Computed values

[r2SCAN+rVV10] CuCl2(001) slab, reaction Cu(NMe3)2* + 2 Cl* → Cu vacancy + CuCl2(NMe3)2(g) at a top Cu atom (originally bonded to 4 Cl), surface area of 1.67 nm² per cell (remark: not checked against measurements; a lower magnetic state may exist; a state may be metastable): energy cost of releasing the etch product from the surface into the gas phase = 1.54 eV
[ωB97M-V//r2SCAN+rVV10] clean (10-10) facet of wurtzite-structure ZnO, reaction Zn(CF3COO)2* + 2 H* (on O) → Zn vacancy holding 2 H + Zn(CF3COO)2(g) at a top Zn atom (originally bonded to 3 O), surface area of 1.34 nm² per cell (remark: not checked against measurements; a state may be metastable): energy cost of releasing the etch product from the surface into the gas phase = 4.31 eV
[ωB97M-V//r2SCAN+rVV10] amorphous HfF4, reaction Hf(hfac)3* + F* → Hf vacancy + HfF(hfac)3(g) at a top Hf atom (originally bonded to 6 F), 1.39 nm² cell (remark: not checked against measurements; a state may be metastable; crowded by its periodic images; includes a rearrangement of the surface; one site of one small amorphous model): energy cost of releasing the etch product from the surface into the gas phase = 2.66 eV
[ωB97M-V//r2SCAN+rVV10] β-ZrF4(100), reaction Zr(tfac)* + 3 F* → Zr vacancy + ZrF3(tfac)(g) (tfac = trifluoroacetylacetonate) at a top Zr atom (originally bonded to 6 F), 1.54 nm² cell (remark: not checked against measurements): energy cost of releasing the etch product from the surface into the gas phase = 4.24 eV
[rev-vdW-DF2//r2SCAN+rVV10] pristine bixbyite In2O3(111) surface, reaction InCl3(en)* + 3 H* (on O) → In vacancy holding 3 H + InCl3(en)(g) (en = ethylenediamine) at a top In atom (originally bonded to 5 O), surface area of 1.78 nm² per cell (remark: not checked against measurements; a state may be metastable; the last uptake includes an O atom's return to its site): energy cost of releasing the etch product from the surface into the gas phase = 3.14 eV
[r2SCAN+rVV10] ScF3(100) at its fivefold site, reaction Sc(TMEDA)* + 3 F* → Sc vacancy + ScF3(TMEDA)(g) (TMEDA = tetramethylethylenediamine) at a top Sc atom (originally bonded to 5 F), surface area of 1.62 nm² per cell (remark: not checked against measurements; the vacancy's form may be peculiar to r2SCAN+rVV10): energy cost of releasing the etch product from the surface into the gas phase = 5.26 eV
[ωB97M-V//r2SCAN+rVV10] Cl-terminated (-111) surface of monoclinic HfO2 with 9.2 Cl atoms per nm², reaction Hf(tfac)* + 3 Cl* → Hf vacancy + HfCl3(tfac)(g) (tfac = trifluoroacetylacetonate) at a top Hf atom (originally bonded to 4 O and 3 Cl), surface area of 1.31 nm² per cell (remark: not checked against measurements; includes the strain of a crowded layer; may include a rearrangement of the surface): energy cost of releasing the etch product from the surface into the gas phase = 2.42 eV
[HSE06-D3(BJ)//r2SCAN+rVV10] amorphous Al2O3 with 7.2 F per nm², reaction Al(OCH3)* + 2 F* → Al vacancy + AlF2(OCH3)(g) at a top Al atom (originally bonded to 2 O and 2 F), 1.11 nm² cell (remark: not checked against measurements; one patch of a glass that a learned potential made; the surface is metastable, as it has a lower form): energy cost of releasing the etch product from the surface into the gas phase = 3.65 eV
[rev-vdW-DF2//r2SCAN+rVV10] (010) surface of fluorinated β-Ga2O3, 11.6 F atoms/nm², reaction Ga(SCH3)3* → Ga vacancy + Ga(SCH3)3(g) at a top Ga atom (originally bonded to 3 F and 2 O), surface area of 1.37 nm² per cell (remark: not checked against measurements; a state may be metastable; the surface is metastable, as it has a lower form): energy cost of releasing the etch product from the surface into the gas phase = 4.46 eV
[RPBE//r2SCAN+rVV10] amorphous HfOF2 (a-HfOF2), reaction HfCl* + 3 F* → Hf vacancy + HfF3Cl(g) at a top Hf atom (originally bonded to 6 F), surface area of 1.39 nm² per cell (remark: not checked against measurements; one site of one small amorphous model): energy cost of releasing the etch product from the surface into the gas phase = 0.67 eV
[RPBE//r2SCAN+rVV10] alpha-PdCl2(110), reaction Pd(TMEDA)* + 2 Cl* → Pd vacancy + PdCl2(TMEDA)(g) (TMEDA = tetramethylethylenediamine) at a top Pd atom (originally bonded to 4 Cl), surface area of 1.55 nm² per cell (remark: not checked against measurements): energy cost of releasing the etch product from the surface into the gas phase = 0.42 eV
[rev-vdW-DF2//r2SCAN+rVV10] (01-12) surface of α-AlF3 at its pentacoordinate site, reaction Al(HCOO)2* + F* → Al vacancy + AlF(HCOO)2(g) at a top Al atom (originally bonded to 5 F), surface area of 1.92 nm² per cell (remark: not checked against measurements; a state may be metastable): energy cost of releasing the etch product from the surface into the gas phase = 5.45 eV
[RPBE//r2SCAN+rVV10] LaF3(0001) slab, reaction La(CO)* + 3 F* → La vacancy + LaF3(CO)(g) at a top La atom (originally bonded to 9 F), surface area of 1.33 nm² per cell (remark: not checked against measurements): energy cost of releasing the etch product from the surface into the gas phase = 2.83 eV
[RPBE//r2SCAN+rVV10] Ru(0001) with an adatom, reaction Ru(acac)3* → Ru(acac)3(g) at the added Ru atom (originally bonded to 3 Ru), 1.57 nm² cell (remark: not checked against measurements; crowded by its periodic images; its electronic state is in doubt): energy cost of releasing the etch product from the surface into the gas phase = -1.65 eV
[rev-vdW-DF2//r2SCAN+rVV10] MnCl2(10-14) slab, reaction Mn(hfac)2* → Mn vacancy + Mn(hfac)2(g) at a top Mn atom (originally bonded to 5 Cl), surface area of 1.58 nm² per cell (remark: not checked against measurements): energy cost of releasing the etch product from the surface into the gas phase = 1.55 eV
[r2SCAN+rVV10] MgCl2(10-14), reaction Mg(CO)* + 2 Cl* → Mg vacancy + MgCl2(CO)(g) at a top Mg atom (originally bonded to 5 Cl), 1.56 nm² cell (remark: not checked against measurements): energy cost of releasing the etch product from the surface into the gas phase = 3.34 eV
[r2SCAN+rVV10] LiF(100) slab, reaction Li(NH3)* + F* → Li vacancy + LiF(NH3)(g) at a top Li atom (originally bonded to 5 F), surface area of 1.18 nm² per cell (remark: not checked against measurements): energy cost of releasing the etch product from the surface into the gas phase = 3.72 eV
[RPBE//r2SCAN+rVV10] β-ZrF4(100) bearing one additional ZrF4 unit, reaction Zr* + 4 F* → ZrF4(g) at the added Zr atom (originally bonded to 6 F), surface area of 1.54 nm² per cell (remark: not checked against measurements): energy cost of releasing the etch product from the surface into the gas phase = -0.21 eV
[ωB97M-V//r2SCAN+rVV10] pristine anatase TiO2(101), reaction Ti(hfac)4* + 4 H* (on O) → Ti vacancy holding 4 H + Ti(hfac)4(g) at a top Ti atom (originally bonded to 5 O), surface area of 1.55 nm² per cell (remark: not checked against measurements; a state may be metastable; crowded by its periodic images): energy cost of releasing the etch product from the surface into the gas phase = 2.13 eV
[ωB97M-V//r2SCAN+rVV10] fluorinated monoclinic ZrO2(-111), with 18.0 F per nm², reaction Zr(HCOO)2* + 2 F* → Zr vacancy + ZrF2(HCOO)2(g) at a top Zr atom (originally bonded to already come out onto the surface, 6.4 Å from its site, and has 6 F), in a rebuilt form of the surface, 1.33 nm² cell (remark: not checked against measurements; includes a rearrangement of the surface; the surface has many rebuilt forms, and lower ones may exist; the surface is metastable, as it has a lower form): energy cost of releasing the etch product from the surface into the gas phase = 3.80 eV
[rev-vdW-DF2//r2SCAN+rVV10] InF3(01-12) slab, reaction In(Me2amd)3* → In vacancy + In(Me2amd)3(g) (Me2amd = N,N'-dimethylacetamidinate) at a top In atom (originally bonded to 6 F), surface area of 1.17 nm² per cell (remark: not checked against measurements; a state may be metastable; crowded by its periodic images): energy cost of releasing the etch product from the surface into the gas phase = 3.41 eV
[r2SCAN+rVV10] SrF2(111), reaction Sr(acac)* + F* → Sr vacancy + SrF(acac)(g) at a top Sr atom (originally bonded to 7 F), 1.29 nm² cell (remark: not checked against measurements): energy cost of releasing the etch product from the surface into the gas phase = 5.89 eV
[HSE06-D3(BJ)//r2SCAN+rVV10] NiCl2(10-14) slab, reaction Ni(py)2* + 2 Cl* → Ni vacancy + NiCl2(py)2(g) (py = pyridine) at a top Ni atom (originally bonded to 5 Cl), surface area of 1.44 nm² per cell (remark: not checked against measurements; a structure isn't fully relaxed; another spin state is close in energy): energy cost of releasing the etch product from the surface into the gas phase = 2.05 eV
[HSE06-D3(BJ)//r2SCAN+rVV10] fluorinated rutile SnO2 (110) facet with 9.3 × 10¹⁴ F atoms/cm², reaction Sn(acac)3* + F* → Sn vacancy + SnF(acac)3(g) at a top Sn atom (originally bonded to 5 O and 1 F), surface area of 1.29 nm² per cell (remark: not checked against measurements; a state may be metastable; crowded by its periodic images; sensitive to the slab's thickness): energy cost of releasing the etch product from the surface into the gas phase = 3.71 eV